DFT results

Mg2Au5 [C2/c, No. 15] was studied in r²SCAN, where its theoretical density equals 14.06 g cm⁻³, its energy relative to competing phases equals 34 meV per atom, its atomization energy per atom equals 3.34 eV/atom and its N(EF) equals 0.26 per eV per atom.
Sr7CaRu8F48 [P-1, No. 2] was studied in r²SCAN, where its theoretical density equals 4.84 g cm⁻³, its energy relative to competing phases equals 8 meV per atom and its atomization energy per atom equals 4.54 eV/atom.
La5InTe4 [I4/m] was studied in r²SCAN+rVV10, where its theoretical density equals 6.41 g cm⁻³, its energy relative to competing phases equals 0 meV per atom, its atomization energy per atom equals 4.99 eV/atom and its N(EF) equals 0.45 per eV per atom.
BiTiO3Br [C2/m] was studied in r²SCAN+rVV10, where its theoretical density equals 6.31 g cm⁻³, its energy relative to competing phases equals 42 meV per atom and its atomization energy per atom equals 5.21 eV/atom.
C-type Pr2O3 was studied in r²SCAN, where its theoretical density equals 6.16 g cm⁻³ and its energy relative to competing phases equals -447 meV per atom. As measured, Pr2O3 (Ia-3) has a density of 6.32 g/cm³ (cubic, theoretical density).
Sr5FeMo4O15 [C2/m, No. 12] was studied in r²SCAN, where its theoretical density equals 5.94 g cm⁻³, its energy relative to competing phases equals 8 meV per atom, its atomization energy per atom equals 5.77 eV/atom and its N(EF) equals 0.15 per eV per atom.
Within r²SCAN, CaYSi2 [Amm2, No. 38] is found to have a theoretical density of 3.42 g cm⁻³, an energy relative to competing phases of 41 meV per atom, an atomization energy per atom of 4.60 eV/atom and a N(EF) of 0.55 per eV per atom.
NiCuAl [Cmcm, No. 63] was studied in r²SCAN, where its theoretical density equals 7.09 g cm⁻³, its energy relative to competing phases equals 37 meV per atom, its atomization energy per atom equals 4.46 eV/atom and its N(EF) equals 0.26 per eV per atom.
Ta3Se2 [I4/mmm, No. 139] was studied in rev-vdW-DF2, where its theoretical density equals 11.99 g cm⁻³, its energy relative to competing phases equals 31 meV per atom and its N(EF) equals 0.42 per eV per atom.
Within r²SCAN+rVV10, TbBr3 [P63/mmc] is found to have a theoretical density of 4.40 g cm⁻³ and an energy relative to competing phases of 106 meV per atom. As measured, TbBr3 (FeCl3 type, R-3) has a density of 4.67 g/cm³.
Within r²SCAN+U+rVV10, Ti2V4O9 [C2/c] is found to have a theoretical density of 4.77 g cm⁻³ and an energy relative to competing phases of 27 meV per atom.
Within r²SCANh, Hg8Zn7CrO16 [R-3m, No. 166] is found to have a theoretical density of 9.29 g cm⁻³ and an energy relative to competing phases of 107 meV per atom.
NaLaTe2 [R-3m, No. 166] was studied in r²SCAN, where its theoretical density equals 4.95 g cm⁻³ and its atomization energy per atom equals 4.05 eV/atom.
Sr16Y8Ta7VO48 [I4/m, No. 87] was studied in r²SCAN, where its theoretical density equals 6.22 g cm⁻³, its energy relative to competing phases equals 30 meV per atom and its atomization energy per atom equals 6.63 eV/atom.
orthorhombic perovskite TbRhO3 was studied in r²SCAN, where its theoretical density equals 8.97 g cm⁻³ and its energy relative to competing phases equals -57 meV per atom.
Within r²SCAN, Y3Rh2Cd3 [P-62m, No. 189] is found to have a theoretical density of 7.48 g cm⁻³, an energy relative to competing phases of 2 meV per atom, an atomization energy per atom of 3.92 eV/atom and a N(EF) of 0.82 per eV per atom.